Simulation summary

* trigonal BiCuCoSn (space group P3m1): vdW-DF-C09 formation enthalpy 0.1 eV per atom
* orthorhombic MnFePtNi (space group Cmmm): r2SCAN electronic density of states near the Fermi level (within about 0.2 eV) 0.484 states/eV per atom, spin polarisation near the Fermi level -13.01 %, max. atomic spin moment ms 3.476 Bohr magnetons